{"formula": "Sn2RuZr6", "sg": "P-62m", "xc": "PBEsol, Reuss's bound at 300 K", "B_R (300 K, PBEsol) [GPa]": 114.9}
{"formula": "Y2Na5Te4Cl3", "sg": "P3m1", "xc": "r2SCAN meta-GGA", "computed E_gap [eV]": 1.4}
{"formula": "Hg3O2", "sg": "P21/c", "xc": "r2SCAN+rVV10", "B_0 [GPa]": 44}
{"formula": "SrRh2Cu3", "sg": "P6/mmm", "case": "element: Sr", "xc": "PBEsol, harmonic", "lowest non-acoustic phonon frequency at Γ using the PBEsol functional (negative values denote imaginary modes) [cm-1]": 74, "highest Γ-point phonon frequency without LO-TO splitting (PBEsol) [cm-1]": 278, "lowest phonon frequency at cell-doubling q-points (PBEsol, negative if imaginary) [cm-1]": 46, "most negative phonon frequency (PBEsol, 0 if no imaginary modes) [cm-1]": 0, "PBEsol highest phonon frequency ω_max [cm-1]": 293, "⟨ω_ph⟩ from PBEsol [cm-1]": 155}
{"formula": "Cu3N2I3", "sg": "Pmma", "xc": "r2SCAN meta-GGA", "remark": "the crystal is unstable", "energy released on O2 uptake [eV per molecule]": 3.47}
{"formula": "NaNi2F6", "sg": "Imm2", "xc": "r2SCAN+U", "net magnetic moment μ [μB/atom]": 0.3}
{"formula": "AlGaCdTe4", "sg": "Pc", "xc": "r2SCAN+rVV10", "heat of formation [eV per atom]": -0.5}
{"formula": "CuBiF6", "sg": "R-3", "xc": "r2SCAN meta-GGA", "max. atomic moment [μB]": 1.20, "spontaneous magnetization [T]": 0.00, "energy of the lowest non-ferromagnetic order relative to the ferromagnetic state [meV per magnetic atom]": -10}
{"formula": "Th2BiON", "sg": "I-4m2", "xc": "r2SCANh", "computed minimum direct band gap [eV]": 1.12, "density [g/cm³]": 10.79, "ΔE vs. competing phases [meV per atom]": -72}
{"formula": "Au3K4I", "sg": "R-3m", "xc": "HSE06 hybrid DFT", "computed minimum direct band gap [eV]": 2.34}
{"formula": "Al2Mg7O10", "sg": "P-1", "xc": "r2SCANh", "computed minimum direct band gap [eV]": 6.57, "density [g/cm³]": 3.64}
{"formula": "Mn2CoF6", "sg": "P-31m", "xc": "r2SCAN meta-GGA", "max. atomic moment [μB]": 4.23, "spontaneous magnetization [T]": 0.00, "energy of the lowest non-ferromagnetic order relative to the ferromagnetic state [meV per magnetic atom]": -19}
{"formula": "AcMnGe", "sg": "P4/nmm", "xc": "r2SCAN meta-GGA", "net magnetic moment μ [μB/atom]": 0.0}
{"formula": "PdNiP", "sg": "P-62m", "xc": "r2SCAN meta-GGA", "net magnetic moment μ [μB/atom]": 0.0}
{"formula": "VCrLiCl6", "sg": "Pnn2", "xc": "DFT (PBE)", "computed minimum direct band gap [eV]": 0.18}
{"formula": "orthorhombic perovskite LuCeO3", "xc": "r2SCAN meta-GGA", "heat of formation [eV per atom]": -3.7}